Simulation summary

At the SevenNet-0 (machine-learned potential) level, Ca3InO (Pm-3m) (remark: without LO-TO splitting) shows a maximum zone-center phonon frequency (no LO-TO splitting) of 227 cm⁻¹.
According to GFN1-xTB (tight binding), Ga2N (R-3m) (remark: without LO-TO splitting) has a maximum zone-center phonon frequency (no LO-TO splitting) of 232 cm⁻¹.
According to rVV10, PtSnTiS6 (R3) (at 6 GPa) (remark: without LO-TO splitting) has a maximum zone-center phonon frequency (no LO-TO splitting) of 331 cm⁻¹.
At the HSE06 level, Ni3Ta (Pm-3m) (remark: without LO-TO splitting) shows a maximum zone-center phonon frequency (no LO-TO splitting) of 241 cm⁻¹.
According to PBEsol, CdPt4Ba (F-43m) (-1% biaxial strain in the (001) plane) (remark: without LO-TO splitting) has a maximum zone-center phonon frequency (no LO-TO splitting) of 212 cm⁻¹.
According to PBEsol, AlB3Sb2As2 (Cm) (remark: without LO-TO splitting) has a maximum zone-center phonon frequency (no LO-TO splitting) of 620 cm⁻¹.
According to PET-MAD-S 1.6 (machine-learned potential), Sn3HgPb2Se6 (C2/m) (-1% uniaxial strain along [010]) (remark: without LO-TO splitting) has a maximum zone-center phonon frequency (no LO-TO splitting) of 196 cm⁻¹.
According to PBEsol, AlCu2Ta (P4/mmm) (on the lattice of TaRh2Al) (remark: without LO-TO splitting) has a maximum zone-center phonon frequency (no LO-TO splitting) of 265 cm⁻¹.
According to PET-OMAD-S (machine-learned potential), ordered PbS0.8Se0.2 (I4/mmm) (remark: without LO-TO splitting) has a maximum zone-center phonon frequency (no LO-TO splitting) of 201 cm⁻¹.
According to r2SCAN, Hg3SSe2 (P3m1) (at 8 GPa) (remark: without LO-TO splitting) has a maximum zone-center phonon frequency (no LO-TO splitting) of 312 cm⁻¹.
According to SevenNet-0 (machine-learned potential), MoCu2 (I4/mmm) (remark: without LO-TO splitting) has a maximum zone-center phonon frequency (no LO-TO splitting) of 203 cm⁻¹.
According to HSEsol, Zr4CN (Cmmm) (+1% biaxial strain in the (010) plane) (remark: without LO-TO splitting) has a maximum zone-center phonon frequency (no LO-TO splitting) of 621 cm⁻¹.
According to HISS, Re2GaC (R3m) (remark: without LO-TO splitting) has a maximum zone-center phonon frequency (no LO-TO splitting) of 724 cm⁻¹.
At the HSE06+D3 level, antimony trifluoride (Ama2) (at 1 GPa) (remark: without LO-TO splitting) shows a maximum zone-center phonon frequency (no LO-TO splitting) of 587 cm⁻¹.
At the PBEsol level, CuPb2O4 (I4/mmm) (remark: without LO-TO splitting) shows a maximum zone-center phonon frequency (no LO-TO splitting) of 588 cm⁻¹.
According to BEEF-vdW, bismuth trifluoride (Cmcm) (remark: without LO-TO splitting) has a maximum zone-center phonon frequency (no LO-TO splitting) of 395 cm⁻¹.